Calculated properties

At the r²SCAN on r²SCAN+rVV10 geometries level, a surface Ru atom (bonded to 9 Ru, and to 2 C of the adsorbate; level with the adsorbate-free surface's top heavy atom; one of 2 alike) beside the adsorbed product of the step RuCp2 → C10H9Ru* + H* (RuCp2 dissociates at a C-H bond of a ring) on bare (0001)-oriented ruthenium surface (adsorbate coverage of 0.99 per nm²) (remark: the product may have lower forms) shows a Bader atomic charge q(Ru) in the electronic ground state of 0.10 e and a Bader charge on Ru in the core-hole state, including the charge of the hole of -0.19 e.

At the r²SCAN on r²SCAN+rVV10 geometries level, a surface Ru atom (bonded to 6 Al and 4 Ru, and to O of the adsorbate; 0.1 Å above the adsorbate-free surface's top heavy atom) beside intact adsorbed MeOH on clean (110) surface of RuAl (adsorbate coverage of 1.00 per nm²) shows a Bader atomic charge q(Ru) in the electronic ground state of -1.53 e and a Bader charge on Ru in the core-hole state, including the charge of the hole of -1.38 e.